Simulation summary

ωB97X-D3(BJ) predicts that the protonolysis reaction TaCl$_4$F(g) + HF(g) → TaCl$_3$F$_2$(g) + HCl(g) has a Ta–Cl bond distance (reacting bond, first reactant) of 2.27 Å, a MBO of the reacting Ta–Cl bond in reactant 1 of 1.21, a q$_{Hirshfeld}$(Ta) in the first reactant of 0.67 e, a length of the reacting H–F bond in the second reactant of 0.93 Å and a Mayer bond order of the second reactant's reacting hydrogen–fluorine bond of 0.97.

ωB97X-D3(BJ) predicts that the gas-phase protolysis TaHCp2Cl2 + HCl → TaCp2Cl3 + H2 has a r(Ta–Cl) for the bond formed in the first product of 2.53 Å, a first-product Mayer bond order for the newly created Ta–Cl bond of 0.90, a partial atomic charge (Hirshfeld) on Ta in product 1 of 0.52 e, an internuclear distance R(H–H) of the bond created in the second product of 0.76 Å and a Mayer BO (new H-H bond, product 2) of 1.00.

ωB97X-D3(BJ) gives the gas-phase protonolysis TS for TaCl$_5$ + CH$_3$CH$_2$OH → Ta(CH$_3$CH$_2$O)Cl$_4$ + HCl (singlet path) a breaking tantalum–chlorine bond distance of 2.70 Å, a MBO of the breaking Ta–Cl bond of 0.46, a breaking hydrogen–oxygen bond distance of 1.39 Å, a MBO of the breaking H–O bond of 0.24, a bond-forming Ta···O distance of 1.98 Å and a MBO(Ta···O) for the bond being formed of 0.83.

ωB97X-D3(BJ) predicts that the reactant complex of the gas-phase protolysis Ta(CH3)3(NH2)Cl + NH3 → Ta(CH3)3(NH2)2 + HCl (singlet) has a Ta–Cl distance (bond broken in the reaction) of 2.44 Å, a Ta-Cl Mayer bond order (bond broken by the reaction) of 0.89, a H–N distance (bond broken in the reaction) of 1.01 Å, a H-N Mayer bond order (bond broken by the reaction) of 0.96, a r_Ta–N (bond formed during the reaction) of 2.37 Å and a Ta-N Mayer bond order (bond formed by the reaction) of 0.40.